DFT results

- Tl2FePd3S6 (P-3m1, No. 164): DFT-r2SCAN volume 21 Å³ per atom
- Y6RhO12 (R-3): DFT-r2SCAN Curie Weiss temperature 3.4 K
- Ti5ZnSn3 (P6_3/mcm, No. 193): DFT-r2SCAN states at the Fermi level 0.61 per eV per atom
- Bi3(Se2O5)(SeO3)3F (P2_1, No. 4): DFT-r2SCAN formation energy -1.1 eV per atom
- Cr2F5 (C2/c, No. 15): r2SCAN+U shifted to the HSE06 gap calculated onset above band gap 0.01 eV, onset of direct absorption at 10 per μm 4.29 eV, direct absorption at 589 nm 0.00 per μm, efficiency of an ideal solar cell 0.5 μm thick by direct absorption 5.8 %
- LaRh2Pd3 (Cmmm, No. 65): DFT-r2SCAN reflectance (450 nm) 57 %, reflectance (550 nm) 62 %, reflectance (633 nm) 63 %, reflectance (650 nm) 64 %
- La3Al2Si2 (Immm): DFT-r2SCAN largest spin moment within a sphere 0.19 μB
- MnIrO4 (Cmmm, No. 65): r2SCAN+U mean Bader basin volume (Mn) 7.3 Å³, mean Bader basin volume (Ir) 11.4 Å³, mean Bader basin volume (O) 10.6 Å³
- Sc3MgCo2 (P4/mmm, No. 123): r2SCAN with spin–orbit coupling spin magnetisation 0.11 T
- InTaVO6 (C2/c, No. 15): r2SCAN+U electrons per atom (filled shells, V 3d) 2.9, band centre from the valence band top (filled shells, V 3d) -3.55 eV, electrons per atom (filled shells, O 2p) 4.9, band centre from the valence band top (filled shells, O 2p) -3.63 eV
- Co3InSn5 (C2/m, No. 12): DFT-r2SCAN states at the Fermi level 0.15 per eV per atom
- Sc4GeTe2Se (P2/m, No. 10): DFT-r2SCAN electrons per atom (filled shells, Te 5s) 1.7, band centre from the Fermi level (filled shells, Te 5s) -12.46 eV, electrons per atom (filled shells, Te 5p) 4.7, band centre from the Fermi level (filled shells, Te 5p) -4.06 eV, electrons per atom (filled shells, Se 4p) 4.8, band centre from the Fermi level (filled shells, Se 4p) -5.08 eV